Calculated properties

* LiNbO3-type LiTaO3, phosphorus atom occupying a tantalum lattice site: DFT-HSE06 minimum P–O interatomic distance in charge state +4 1.52 angstrom, phosphorus displacement from the lattice site in the +4 charge state 0.70 angstrom, minimum P–O interatomic distance in charge state +2 1.52 angstrom, phosphorus displacement from the lattice site in the +2 charge state 0.72 angstrom, minimum P–O interatomic distance in charge state 0 1.53 angstrom, phosphorus displacement from the lattice site in the 0 charge state 0.53 angstrom
* Aurivillius-phase SrBi2Ta2O9 (Cmc21), P on Bi's site: DFT-HSE06 minimum P–O interatomic distance in charge state +2 1.53 angstrom, phosphorus displacement from the lattice site in the +2 charge state 0.72 angstrom, minimum P–O interatomic distance in charge state 0 1.49 angstrom, phosphorus displacement from the lattice site in the 0 charge state 0.74 angstrom